DFT results

compound  method  remark  result  experiment
titanium carbide (100) [Fm-3m] covered by magnesium diboride (10-11) [P6/mmm]  r²SCAN+rVV10  -  work of separation per unit area 2.78 J m⁻²; shortest interatomic distance across the interface 1.58 angstrom; ΔΦ (MgB2 relative to TiC) -0.947 eV  -
silver oxide (110) [Pn-3m] covered by palladium diarsenide (110) [Pa-3]  r²SCAN+rVV10  this method failed a lab check: work of separation  work of separation per unit area 1.43 J m⁻²  -
gallium phosphide (110) [F-43m] covered by lanthanum oxysulfide (01-11) [P-3m1]  r²SCAN+rVV10  -  work of separation per unit area 0.631 J m⁻²; shortest interatomic distance across the interface 1.89 angstrom; interface dipole potential step ΔV -0.842 eV  -
disilicon dinitride oxide (110) [Cmc21] covered by strontium peroxide (001) [I4/mmm]  r²SCAN+rVV10  -  work of separation per unit area 1.64 J m⁻²; shortest interatomic distance across the interface 1.75 angstrom; interface dipole potential step ΔV -2.50 eV  -
F-43m BAs(110) on Ia-3 Sc2O3(110)  r²SCAN+rVV10  -  work of separation per unit area 1.82 J m⁻²; shortest interatomic distance across the interface 1.47 angstrom; interface dipole potential step ΔV 3.43 eV  -
Pnma SrNbO3(101) on P63/mmc Mg(0001)  r²SCAN+rVV10  -  work of separation per unit area 1.04 J m⁻²; shortest interatomic distance across the interface 2.12 angstrom; ΔΦ (SrNbO3 relative to Mg) -1.84 eV  -
P-3m1 Ge2Sb2Te5(0001) on P21/c TaON(100)  r²SCAN+rVV10  -  work of separation per unit area 0.304 J m⁻²; shortest interatomic distance across the interface 2.97 angstrom; interface dipole potential step ΔV -0.508 eV  -
Ga2AsP(100) [P-4m2] [zincblende (110)] covered by SiGe(110) [F-43m]  r²SCAN+rVV10  -  work of separation per unit area 2.55 J m⁻²; shortest interatomic distance across the interface 2.29 angstrom; interface dipole potential step ΔV 0.169 eV  -
Ag(111) on Al-ended Ti2AlN(0001) (211 MAX structure)  r²SCAN+rVV10  -  interface separation energy 2.40 J m⁻²; work of adhesion (lesser of the work of separation and twice the metal surface energy) 2.40 J m⁻²; wetting angle 20.1 degrees; interfacial spacing d 2.24 angstrom  -
silver cobalt oxide (10-10) [P63/mmc] covered by cuprous ferrite (01-12) [R-3m]  r²SCAN+rVV10  -  work of separation per unit area 1.42 J m⁻²; shortest interatomic distance across the interface 2.02 angstrom; interface dipole potential step ΔV 0.254 eV  -
ErNiSb(110) [F-43m] covered by gold(111) [Fm-3m]  r²SCAN+rVV10  this method failed a lab check: work of separation  work of separation per unit area 2.20 J m⁻²  -
Pa-3 MgSe2(100) on Fm-3m CaS(100)  r²SCAN+rVV10  -  work of separation per unit area 0.362 J m⁻²; shortest interatomic distance across the interface 2.89 angstrom; interface dipole potential step ΔV 0.562 eV  -
silicon nitride (10-10) [P31c] covered by titanium aluminide (101) [P4/mmm]  r²SCAN+rVV10  this method failed a lab check: work of separation  work of separation per unit area 3.27 J m⁻²  -
barium aluminate (0001) [P6322] covered by Ge2As2Te5(0001) [P-3m1]  r²SCAN+rVV10  -  work of separation per unit area 0.413 J m⁻²; shortest interatomic distance across the interface 2.93 angstrom; interface dipole potential step ΔV -0.383 eV  -
copper gallium diselenide (101) [I-42d] covered by InGaO3(11-20) [P63/mmc]  r²SCAN+rVV10  -  work of separation per unit area 1.02 J m⁻²; shortest interatomic distance across the interface 1.79 angstrom; interface dipole potential step ΔV -0.804 eV  -
Ta2AlC(0001) [P63/mmc] covered by gallium(111) [Cmce]  r²SCAN+rVV10  -  work of separation per unit area 3.93 J m⁻²; shortest interatomic distance across the interface 2.73 angstrom; ΔΦ (Ga relative to Ta2AlC) -0.641 eV  -
P4/mbm Nb3B2(111) on P6/mmm SrPd5(10-10)  r²SCAN+rVV10  -  work of separation per unit area 4.94 J m⁻²; shortest interatomic distance across the interface 2.08 angstrom; ΔΦ (Nb3B2 relative to SrPd5) -1.14 eV  -
Cu(001) on TiC(001) (rock salt structure)  r²SCAN+rVV10  -  interface separation energy 2.54 J m⁻²; work of adhesion (lesser of the work of separation and twice the metal surface energy) 2.54 J m⁻²; wetting angle 75.1 degrees; interfacial spacing d 2.03 angstrom  Cu on TiC: work of adhesion 0.723 J/m² (ceramic, 1373 K, liquid Cu, after 180 min, literature surface tension, sessile drop contact angle)
FeNi3(111) [Pm-3m] covered by TmAu(111) [Pm-3m]  r²SCAN+rVV10  -  work of separation per unit area 3.14 J m⁻²; shortest interatomic distance across the interface 2.58 angstrom; ΔΦ (TmAu relative to FeNi3) -1.47 eV  -
Fm-3m Rh(111) on R-3m Ba3P2O8(0001)  r²SCAN+rVV10  this method failed a lab check: work of separation  work of separation per unit area 0.647 J m⁻²  -
barium titanate (110) [P4mm] covered by hafnium oxide (110) [Pca21]  r²SCAN+rVV10  -  work of separation per unit area 2.04 J m⁻²; shortest interatomic distance across the interface 1.94 angstrom; interface dipole potential step ΔV 0.778 eV  -
Fm-3m Ag(111) on Fddd TiGe2(010)  r²SCAN+rVV10  -  work of separation per unit area 1.97 J m⁻²; shortest interatomic distance across the interface 2.55 angstrom; ΔΦ (Ag relative to TiGe2) -0.186 eV  -
cobalt monosilicide (110) [P213] covered by LaZn(110) [Pm-3m]  r²SCAN+rVV10  -  work of separation per unit area 2.68 J m⁻²; shortest interatomic distance across the interface 2.53 angstrom; ΔΦ (LaZn relative to CoSi) -1.86 eV  -
germanium(111) [Fd-3m] covered by hafnium oxide (101) [P42/nmc], fit 2  r²SCAN+rVV10  -  work of separation per unit area 1.04 J m⁻²; shortest interatomic distance across the interface 1.90 angstrom; interface dipole potential step ΔV -1.03 eV  -